Computed values

PbLaS2F in P4/nmm by hybrid DFT (HSE06) -> calculated smallest direct gap 1.343 eV
tetragonal Li4IrCu in #97 by DFT (r2SCAN) -> density 5.052 g/cm³, mean distance to the nearest neighbour 2.542 Å, lattice constant a 6.165 Å, lattice constant c 4.903 Å, mean distance from the Li site to its 15 nearest neighbours 2.991 Å
monoclinic Zr4Co4ZnAg in #12 by PET-OMat-S (machine-learned potential) -> shear modulus (Hill average) 32.66 GPa, Young's modulus (Hill average) 90.70 GPa, highest zone-centre vibration of the computed cell 257.1 cm⁻¹, energy of mixing from Zr2Co2Ag and Zr2Co2Zn in the Immm structure 2.153 meV/atom, Poisson's ratio (Hill average) 0.388, longitudinal speed of sound in a polycrystal 4.755 km/s
Ta3MoGa2C2 in P3m1 by MACE-MPA-0 (machine-learned potential) -> bulk modulus 178 GPa
orthorhombic Hf2SnGeO8 in #21 by vdW-DF (remark: doubtful) -> hole mass (harmonic mean over directions) 3.028 m_e
Ga3AlB3N7 in R3m by DFT (PBEsol) -> transverse speed of sound in a polycrystal 4.870 km/s, elastic Debye temperature 781.5 K
La2Br4ICl in Amm2, +1.2% shear strain between [010] and [100] by MS1 -> calculated band gap 3.05 eV
LaSn2 in I41/amd by hybrid DFT (HSE06) -> energy of formation -0.62 eV per atom
BaLa in P-6m2 by PET-OMat-S (machine-learned potential) -> elastic constant C44 6.22 GPa, Poisson's ratio (Hill average) 0.326, longitudinal speed of sound in a polycrystal 2.190 km/s, transverse speed of sound in a polycrystal 1.112 km/s, elastic Debye temperature 102.7 K
In2Al3As3Bi2 in Imm2 by PBEsol+SOC (remark: doubtful: it includes the strain energy of another functional's geometry) -> energy of formation -0.11 eV per atom
hexagonal TaHfInC in #187 by r2SCAN+SOC -> volume 16.3 Å³ per atom
trigonal SiBiSe3 in #162 by r2SCAN+D3(BJ) -> hole mass (harmonic mean over directions) 0.559 m_e
monoclinic Li2LaAlTe4 in #10 by hybrid DFT (HSE06) -> calculated smallest direct gap 0.822 eV
tetragonal CaTaGe in #129 by DFT (PBEsol) (remark: without LO-TO splitting) -> top optical phonon 223 cm⁻¹
cubic LiRh2Al in #225 by optB86b-vdW -> energy of formation -0.64 eV per atom
monoclinic In3GaNP2As in #6 by DFT (PBEsol) -> energy of formation -0.13 eV per atom